formula  space group  functional  remark  result  experiment
PuRbGeTe$_3$  P2$_1$/m  r2SCAN+rVV10  -  electron effective mass for density of states calculations 2.6 m0; conduction-band effective DOS at room temperature 1.1e+20 per cm³; separation between the lowest conduction band and the next one of the same spin 0.00 eV; opposite-spin CB edge relative to the overall CB minimum 0.01 eV; effective hole mass 2.2 m0; m$_{dh}$* 3.3 m0  -
Ba4YSn3O12  Im-3m  r2SCAN  -  N(E$_F$) with SOC 0.38 per eV per atom  -
SrAg11Zn  C2/m  r2SCAN  -  450 nm reflectance 79 %; 550 nm reflectance 84 %; 633 nm reflectance 85 %; 650 nm reflectance 86 %  -
SrBa$_8$  Cmcm  r2SCAN  -  incompressibility 9 GPa  -
ThCuNaTe$_3$  Cmcm  r2SCAN+rVV10  -  heat of formation -1.05 eV atom⁻¹  -
AgPt$_6$V  P4/mmm  r2SCAN  -  closest Pt–Pt contact distance 2.71 Å; shortest V–Pt distance 2.71 Å; shortest Pt–Ag distance 2.78 Å  -
Ca2Mn2Si2C  I4/mmm  r2SCAN+rVV10  -  average volume of calcium atoms by Bader partitioning 14.4 Å^3; average volume of manganese atoms by Bader partitioning 11.0 Å^3; average volume of silicon atoms by Bader partitioning 29.4 Å^3; average volume of carbon atoms by Bader partitioning 11.9 Å^3  -
NaLiFe(PO4)F  Pnma  r2SCAN+U  -  hole effective mass along b 3.4 m0  -
Rb4CdBr6  R-3c  r2SCAN+rVV10  -  average Rb Bader charge 0.85 e; average Cd Bader charge 1.07 e; average Br Bader charge -0.74 e  -
C$_7$H$_6$Cl$_2$N$_2$O  P2$_1$/c  r2SCAN+rVV10  -  E_above_hull 325 meV/atom; E$_{coh}$ 4.77 eV atom⁻¹; ρ 1.68 g/cm^3  -
monoclinic K₂Ce₂MnSe₆  C2/m  r2SCAN+rVV10 shifted to the HSE06 gap  -  index of refraction for b-polarized light (589 nm) 2.02; n at 589 nm along the indicatrix axis 29° from the crystallographic c axis 2.38; real part of the refractive index at 589 nm with the electric field 12° off the a axis 2.54  -
Al$_3$Ru$_2$Co  P4/mmm  r2SCAN  -  450 nm reflectance 37 %; 550 nm reflectance 43 %; 633 nm reflectance 47 %; 650 nm reflectance 48 %  -
GaPt$_6$Co  P4/mmm  r2SCAN  -  average Co Bader charge 0.82 e; average Pt Bader charge -0.30 e; average Ga Bader charge 0.99 e  -
Mg2Ni3Cu  R-3m  r2SCAN  -  density of states at the Fermi level 0.71 per eV per atom  -
fredrikssonite (Mg$_2$MnO$_5$B)  -  r2SCAN+U  -  net magnetic moment μ 0.00 μ_B/atom  -
Cs2AgNiCl6  I4/mmm  HSE06  -  magnitude of the largest Ni magnetic moment within atomic spheres 1.60 μ_B; magnitude of the largest Ag magnetic moment within atomic spheres 0.32 μ_B  -
Mg2Rh4Si3  Cmce  r2SCAN  -  unscreened Drude plasma frequency ħω_p 3.13 eV; minimum unscreened plasma energy over polarizations 2.70 eV; lowest plasmon frequency 20.11 eV; Q$_{LSP}$ (−ε′/ε″) at 633 nm 0.15; solar-weighted absorptance of an optically thick sample 42 %; luminous transmittance of a 10 nm thick film 30 %  -
Sn$_3$CrSe$_6$  R3  r2SCAN+rVV10  -  average volume of chromium atoms by Bader partitioning 10.9 Å^3; average volume of tin atoms by Bader partitioning 20.9 Å^3; average volume of selenium atoms by Bader partitioning 30.2 Å^3  -
BiMnO$_3$ (bismuth manganite)  Cc  HSE06  -  magnitude of the largest Mn magnetic moment within atomic spheres 3.41 μ_B  BiMnO3 (monoclinic perovskite, C2): ordered moment 3.2 μB (for Mn, 20 K, neutron powder diffraction)
Cu$_5$Pt$_6$B  Immm  r2SCAN  -  density of states at the Fermi level 0.46 per eV per atom  -
C22H24S2  P-1  r2SCAN+rVV10  -  hole effective mass along the a axis 1.2 m0  -
La3AuAl3  C2/m  r2SCAN  -  abs. cross section per particle volume (small sphere in water, 400–700 nm) 19 μm²/μm³; abs. cross section per particle volume (small sphere in water, 700–1350 nm) 5.6 μm²/μm³  -
MnS$_2$ (manganese disulfide)  Pnnm  r2SCAN  -  (ρλ)_max (worst transport axis) 41.9 ×10⁻¹⁶ Ω m²; spin polarisation of the current 93 %  -
Ga$_7$Zn$_3$Co$_2$  C2/c  r2SCAN  -  density of states at the Fermi level 0.36 per eV per atom  -
PdScBa  P4/nmm  r2SCAN  -  450 nm reflectance 33 %; 550 nm reflectance 55 %; 633 nm reflectance 59 %; 650 nm reflectance 58 %  -
Sn$_2$MnRbBr$_8$  P$\bar{1}$  r2SCAN+U+rVV10  -  average Rb Bader charge 0.87 e; average Mn Bader charge 1.37 e; average Sn Bader charge 1.25 e; average Br Bader charge -0.59 e  -
CuY$_2$Ge$_2$O$_8$  Cm  r2SCAN+U  -  largest sphere-integrated spin magnetic moment 0.68 μ_B; stabilization energy of the best altermagnetic state over the best competing magnetic state -0.2 meV per magnetic atom  -
PrKP$_4$O$_{12}$  P2$_1$  r2SCAN  4f levels left out  calculated min. direct gap 6.24 eV  -
Cr$_4$CoNiS$_8$  F$\bar{4}$3m  r2SCAN  -  VB effective density of states at room temperature 4.9e+19 per cm³; E(VB) − E(VB−1) in the spin channel of the valence-band maximum 0.00 eV; absolute energy difference between the majority- and minority-spin VBMs 0.03 eV  -
Au$_2$SbP$_2$  C2/m  r2SCAN  -  interband part of Im ε(ω) at a photon energy of 3 eV 16; interband part of Im ε(ω) at a photon energy of 5 eV 9.1  -
Fe$_3$Te$_4$O$_{12}$  P2$_1$/c  r2SCAN+U  -  E(VB) − E(VB−1) in the spin channel of the valence-band maximum 0.00 eV  -
Ag3CrO4Cl  P4/nmm  r2SCAN  -  electron effective mass for density of states calculations 2.3 m0; conduction-band effective DOS at room temperature 8.9e+19 per cm³; gap to the next-higher conduction band 0.05 eV; effective hole mass 1.5 m0; m$_{dh}$* 4.5 m0; VB effective density of states at room temperature 2.4e+20 per cm³  -